Calculations on Bi incorporated on the Ge sublattice (Bi_{Ge}) in GeSi6C in #38 (1 in 4) with DFT (LDA) yield an average DOS within approximately ±0.4 eV of the Fermi level of 0.139 states/eV per atom.
With DFT-HSE06, we obtain for a sheet of TaTe2 a computed occupied-unoccupied gap of 0.000 eV.
Calculations on a (11-20)-oriented surface of Y2SnC in #194 (3.6 Å film) with PET-OMat-S (machine-learned potential) (remark: doubtful) yield a surface energy per unit area of 0.84 J m-2.
With PET-OMAD-S (machine-learned potential), we obtain for CdHg2Te3 in #36 a V/N of 34.5 Å3/atom.
Calculations on a neutral O monovacancy (V_{O}) (next to 1 Co and 2 Mn) in a sheet of Mn2CoO6 (27-atom cell) with DFT-PBEsol (remark: not the ground state; doubtful) yield a WF of 7.09 eV.
With DFT-HSE06, we obtain for neutral Pt on the Cu site (Pt_{Cu}) (next to 4 Au, 6 Cu and 2 Pt) in Pt2Au2Cu3 in #2 (28-atom cell) an average DOS within approximately ±0.4 eV of the Fermi level of 0.294 states/eV per atom.
Calculations on a (001)-oriented surface of NbRu6Al5 in #71 (19.1 Å film) with DFT-r2SCAN yield a nearest-neighbor distance averaged over all atoms of 2.583 Å, a slab thickness between the outermost nuclei of 17.01 Å and a minimum atomic pair distance r_min of 2.558 Å.
With DFT-PBEsol, we obtain for the (010) surface of IrP2 in P21/c (5.8 Å film) a conduction band minimum below the vacuum level of 4.81 eV.
With DFT-PBEsol, we obtain for a (10-11)-oriented surface of Ba2SeH2 in #164 (6.9 Å film) a surface energy per unit area of 0.68 J m-2.
Calculations on the (100) surface of Ni2AuCu in I-4m2 (3.7 Å film) with DFT-HSE06 (remark: doubtful: it includes the strain energy of another functional's geometry) yield a surface energy per unit area of 1.23 J m-2.
Calculations on a sheet of Pt2Se3Te in Pm (2 layers) with HSE06+D3(BJ) (remark: doubtful: this k-mesh is coarse for a metal) yield an ionization potential of 4.55 eV.
With DFT-HSE06, we obtain for a (100)-oriented surface of VW8 in #139 (4.7 Å film) a WF of 3.85 eV.
With HSEsol, we obtain for the (010) surface of HgZnS2 in Pmc21 (13.8 Å film) (remark: doubtful: it includes the strain energy of another functional's geometry) a surface energy per unit area of 0.28 J m-2.
Calculations on a (001)-oriented surface of Ca3FeN3 in #63 (7.4 Å film) with DFT-r2SCAN yield a magnetic moment of 0.43 Bohr magnetons per atom.
With SevenNet-0 (machine-learned potential), we obtain for LaInAl in #62 an E_f of -0.51 eV per atom.
With DFT-r2SCAN, we obtain for W incorporated on the In sublattice (W_{In}) in chalcopyrite AISe in #122 (1 in 8) (remark: doubtful) a total magnetic moment per cell of 1.074 μ_B and a largest local magnetic moment (spin contribution) of 0.711 μ_B.
With DFT-r2SCAN, we obtain for a (110)-oriented surface of MgAuBiTe3 in #11 (7.8 Å film) a surface energy per unit area of 0.11 J m-2.
Calculations on neutral Sn on the Ge site (Sn_{Ge}) in ordered SnGe1.5Si0.5N4 in #160 (28-atom cell, from the pure elements) with DFT-r2SCAN yield a defect formation enthalpy ΔH_f of 0.74 eV.
Calculations on As incorporated on the P sublattice (As_{P}) in LaH6P3O12 in #143 (1 in 9) with DFT-HSE06 yield a computed widest gap in the density of states around E_F of 6.574 eV and a computed occupied-unoccupied gap of 6.574 eV.
With vdW-DF-C09, we obtain for Zn4SSe2Te in Amm2 a computed band gap E_g of 0.81 eV.
Calculations on a (11-20)-oriented surface of LaYGeSe in #160 (4.2 Å film) with DFT-HSE06 yield a conduction band minimum below the vacuum level of 2.84 eV.
Calculations on CsNiC2N2Br in #139 with DSH yield a computed widest gap in the density of states around E_F of 4.820 eV, a computed occupied-unoccupied gap of 4.820 eV and a largest local magnetic moment (spin contribution) of 1.807 μ_B.
With revTPSS, we obtain for strontium metasilicate in #166 an average electron effective mass of 0.42 m_0.
Calculations on a neutral H interstitial in CaLa2Bi9 in P4/mmm (24-atom cell) with DFT-PBEsol yield an average DOS within approximately ±0.4 eV of the Fermi level of 0.514 states/eV per atom.